Task: estimate the DFT (LDA) result for Sn2Ge3 (space group Cm, no. 8).
Answer: electronic density of states near the Fermi level (within about 0.4 eV) 0.090 states/eV per atom

Task: estimate the DFT-r2SCAN result for H substituting for C (next to 5 Ti and 1 Zr) in TiZrCN (space group P4mm) (1 in 8).
Answer: electronic density of states near the Fermi level (within about 0.4 eV) 0.320 states/eV per atom

Task: estimate the SOGGA result for La5SnGe2 (space group Fmmm, no. 69).
Answer: electronic density of states near the Fermi level (within about 0.4 eV) 1.192 states/eV per atom

Q: What does DFT-HSE06 give for the point defect Nb_Zr in Y3Zr3TaN8 (space group R-3m, no. 166) (1 out of 12)?
A: The electronic density of states near the Fermi level (within about 0.4 eV) is 0.140 states/eV per atom.

Task: estimate the DFT-PBEsol result for the neutral point defect Te_i in HfPtPd2Te8 (space group P3m1, no. 156) (36 atoms per supercell).
Answer: electronic density of states near the Fermi level (within about 0.4 eV) 0.429 states/eV per atom

Q: What does SG4 give for the point defect W_Ti in TiCuAl6 (space group P4/mmm, no. 123) (1 out of 4)?
A: The electronic density of states near the Fermi level (within about 0.4 eV) is 0.522 states/eV per atom.

Q: What does HLE17 give for the neutral point defect V_Hf in Hf6In2N (space group Fm-3m, no. 225) (36 atoms per supercell)?
A: The electronic density of states near the Fermi level (within about 0.4 eV) is 0.866 states/eV per atom.

Task: estimate the DFT-HSE06 result for the neutral point defect V_W (site 1 of 4) in Ta2W9Mo (space group I4/mmm, no. 139) (24 atoms per supercell).
Answer: electronic density of states near the Fermi level (within about 0.4 eV) 0.416 states/eV per atom

Task: estimate the vdW-DF-C09 result for BaMoWO6 (space group P312, no. 149).
Answer: electronic density of states near the Fermi level (within about 0.4 eV) 0.381 states/eV per atom, spin polarization near the Fermi level 76.78 % and maximum spin magnetic moment on a single atom 1.392 μB

Task: estimate the vdW-DF-cx result for the point defect Ga_Si (site 3 of 5) in Ge2Si5C (space group P3m1, no. 156) (1 out of 20).
Answer: electronic density of states near the Fermi level (within about 0.4 eV) 0.113 states/eV per atom

Task: estimate the rVV10 result for Sb substituting for Nb in NbTe5 (space group Cmcm) (1 in 6).
Answer: electronic density of states near the Fermi level (within about 0.4 eV) 0.492 states/eV per atom

Task: estimate the DFT-PBEsol result for the point defect Mg_Ir (13-fold site) in Ir3Si (space group I4/mcm, no. 140) (1 out of 24).
Answer: electronic density of states near the Fermi level (within about 0.4 eV) 0.574 states/eV per atom

Q: What does HISS give for the point defect Al_Pt (4-fold site) in Ba2Pt3CuGe4 (space group C222, no. 21) (1 out of 9)?
A: The electronic density of states near the Fermi level (within about 0.4 eV) is 0.355 states/eV per atom.

Q: What does DFT-PBEsol give for the neutral point defect C_i in Nb6C5N (space group P-31m, no. 162) (36 atoms per supercell)?
A: The electronic density of states near the Fermi level (within about 0.4 eV) is 0.389 states/eV per atom.

Task: estimate the DFT-PBEsol result for Sc2V3O8 (space group C2/m, no. 12).
Answer: electronic density of states near the Fermi level (within about 0.4 eV) 0.477 states/eV per atom, spin polarization near the Fermi level 70.36 % and maximum spin magnetic moment on a single atom 1.574 μB

Q: What does HSE12s give for the point defect In_Zn in PdAu2Cu2Zn2 (space group C2/m, no. 12) (1 out of 8)?
A: The electronic density of states near the Fermi level (within about 0.4 eV) is 0.239 states/eV per atom.

Task: estimate the DFT-PBEsol result for Sr4Pt2Au (space group R-3m, no. 166).
Answer: electronic density of states near the Fermi level (within about 0.4 eV) 0.525 states/eV per atom

Q: What does DFT-PBEsol give for a neutral Ta vacancy in ZrTaC2 (space group C2/m) (32-atom cell)?
A: The electronic density of states near the Fermi level (within about 0.4 eV) is 0.241 states/eV per atom.

Q: What does DFT-r2SCAN give for N substituting for C (site 2 of 4) in Ta2TiC3 (space group Pmmm) (8.33% N)?
A: The electronic density of states near the Fermi level (within about 0.4 eV) is 0.292 states/eV per atom.

Task: estimate the HSE12 result for the point defect Fe_Rh in ScRh2Ni (space group P4/mmm, no. 123) (1 out of 16).
Answer: electronic density of states near the Fermi level (within about 0.4 eV) 0.372 states/eV per atom, spin polarization near the Fermi level -22.11 %, net spin magnetization integrated over the cell 16.13 μB and maximum spin magnetic moment on a single atom 3.634 μB

Q: What does DFT-HSE06 give for Sr2Rh3AgSb4 (space group P-4m2, no. 115)?
A: The electronic density of states near the Fermi level (within about 0.4 eV) is 0.419 states/eV per atom.

Q: What does vdW-DF2 give for Sr4GaBi (space group C2/c, no. 15)?
A: The electronic density of states near the Fermi level (within about 0.4 eV) is 0.638 states/eV per atom.

Q: What does rVV10 give for the point defect Al_Sn in TiSnSe4 (space group P-3m1, no. 164) (1 out of 6)?
A: The electronic density of states near the Fermi level (within about 0.4 eV) is 0.447 states/eV per atom.

Q: What does DFT-r2SCAN give for MgSc2ZrO (space group P2/m, no. 10)?
A: The electronic density of states near the Fermi level (within about 0.4 eV) is 0.617 states/eV per atom.

Task: estimate the r2SCAN+rVV10 result for PtB (platinum monoboride) (space group R-3m, no. 166).
Answer: electronic density of states near the Fermi level (within about 0.4 eV) 0.208 states/eV per atom

Task: estimate the HSEsol result for the neutral point defect V_Ca in CaAu2 (space group Imma, no. 74) (24 atoms per supercell).
Answer: electronic density of states near the Fermi level (within about 0.4 eV) 0.263 states/eV per atom

Task: estimate the DFT-r2SCAN result for the point defect Li_Mo in TaMoN (space group P4/nmm, no. 129) (1 out of 8).
Answer: electronic density of states near the Fermi level (within about 0.4 eV) 0.332 states/eV per atom

Q: What does DFT-HSE06 give for the neutral point defect V_Nb in K2NbCl6 (potassium hexachloroniobate(IV)) (space group P4/mnc, no. 128) (36 atoms per supercell)?
A: The electronic density of states near the Fermi level (within about 0.4 eV) is 0.379 states/eV per atom.

Q: What does DFT-r2SCAN give for the point defect Ir_Pt (next to 3 Pd and 9 Pt) in Pt6Pd2Cu (space group P-6m2, no. 187) (4.17% Ir-doped) (remark: doubtful)?
A: The electronic density of states near the Fermi level (within about 0.4 eV) is 1.262 states/eV per atom.

Q: What does DFT-HSE06 give for Pb substituting for Ga in Ti4Ru5Ga (space group P4/mmm) (1 in 4)?
A: The electronic density of states near the Fermi level (within about 0.4 eV) is 0.155 states/eV per atom.

Q: What does vdW-DF2 give for the neutral point defect Pt_P in BaPtP2 (space group P2/m, no. 10) (32 atoms per supercell)?
A: The electronic density of states near the Fermi level (within about 0.4 eV) is 0.206 states/eV per atom.

Q: What does rSCAN give for PbAlO3 (space group Pm-3m, no. 221)?
A: The electronic density of states near the Fermi level (within about 0.4 eV) is 0.535 states/eV per atom.